First-principles data

formula & system & functional & remark & switching barrier [meV per formula unit] & energy of the reversed state relative to the start, with the dopants left in place [meV per formula unit] & spontaneous polarization (half the charge switched along c) [μC/cm²] \\
\hline
beryllium- and germanium-codoped wurtzite AlN, with 25% and 25% of cation sites occupied, respectively & fully relaxed, one Al₂₄Be₁₂Ge₁₂N₄₈ SQS, uniform switching through the layered hexagonal (P6_3/mmc) structure & DFT (LDA) & not checked against measurements & 349.0 & 7.7 & 145.6 \\